{"compound": "Pr3Si2S8I", "space_group": "#15", "method": "r²SCAN+rVV10", "shear modulus of elasticity [GPa]": 27, "Young's modulus E [GPa]": 69}
{"compound": "Zr3Ge2", "space_group": "#127", "system": "(211) surface plane", "method": "DFT-r2SCAN", "work function [eV]": 3.73}
{"compound": "EuCu3O4", "space_group": "Pm-3n", "method": "r²SCAN+U, quasi-harmonic to first order", "mean linear thermal expansivity α (r2SCAN+U, T = 300 K) [ppm/°C]": 9.6, "linear expansion coefficient α averaged over 300–1000 K using r2SCAN with a Hubbard U correction [ppm/°C]": 11.0, "average Grüneisen parameter at 300 K (r2SCAN+U)": 1.48, "product of volumetric thermal expansion coefficient and isothermal bulk modulus at 300 K (r2SCAN+U) [MPa/K]": 4.61}
{"compound": "Hg2CdS3", "space_group": "Cc", "system": "temperature: 300", "method": "DFT-HSE06", "c-axis lattice thermal conductivity at 300 K from the Boltzmann transport equation with HSE06 [W m⁻¹ K⁻¹]": 1.24}